Computed values

Within PBEsol on r2SCAN+rVV10 geometries, a free-standing (001) slab of polar orthorhombic (Pca21) Hf0.5Zr0.5O2 with 6 cation layers (polar axis c, Hf and Zr in alternate planes, with 1 × (OH⁻ added on the positive face and H⁺ added on the negative face) per 26 Å² cell) (remark: not checked against measurements; sensitive to the arrangement of H) is found to have a vacuum level at the polarization's positive face minus that at its negative face of 0.15 eV. a free-standing (101) film of 8 cation layers cut from polar orthorhombic (Pca21) ZrO2 (polar axis c, with 4 H2O taken up on each face per 37 Å² cell) was studied in PBEsol on r2SCAN+rVV10 geometries (remark: not checked against measurements; it may have no barrier to the lower form; some molecules are loosely bound and turn easily; sensitive to the arrangement of H; only metastable), where its vacuum level at the polarization's positive face minus that at its negative face equals -2.73 eV. Within PBEsol on r2SCAN+rVV10 geometries, a free-standing (011) slab of polar orthorhombic (Pca21) HfO2 with 12 cation layers (polar axis c, with 1 × (OH⁻ added on the positive face and H⁺ added on the negative face) per 37 Å² cell) (remark: not checked against measurements; sensitive to the arrangement of H) is found to have a vacuum level at the polarization's positive face minus that at its negative face of 1.31 eV.